Computed values

Crystal  Symmetry  Theory  Excess of the least direct gap over the band gap by DD-r2SCANH [eV]
cubic Mg2BaF6  #227  DD-r2SCANH with spin-orbit coupling  0.14
orthorhombic Li6AsF3  #63  DD-r2SCANH with spin-orbit coupling  0.14
CsCl-type cesium bromide  #221  DD-r2SCANH with spin-orbit coupling  0.00
rhombohedral CuNa3C4  #160  DD-r2SCANH with spin-orbit coupling  0.17
Tl4TeO5  P41  DD-r2SCANH with spin-orbit coupling  0.00
tetragonal Be4OF6  #137  DD-r2SCANH  0.00
orthorhombic Ba2RaCl6  #71  DD-r2SCANH with spin-orbit coupling  0.04
rutile magnesium fluoride  -  DD-r2SCANH  0.00
orthorhombic NbI2Cl2  #71  DD-r2SCANH with spin-orbit coupling  0.00
monoclinic CaAl2Si2O8 (CAS2)  #4  DD-r2SCANH  0.03
Li3CuO2  Ibam  DD-r2SCANH with spin-orbit coupling  0.00
trigonal AlP3O9 (aluminum metaphosphate)  #165  DD-r2SCANH  0.02
tetragonal Cu2SrO2  #141  DD-r2SCANH with spin-orbit coupling  0.00
hexagonal CsSb4O6Cl  #191  DD-r2SCANH with spin-orbit coupling  0.10
orthorhombic Sc2S3 (scandium(III) sulfide)  #70  DD-r2SCANH  0.03
α-MgLiP  -  DD-r2SCANH  1.29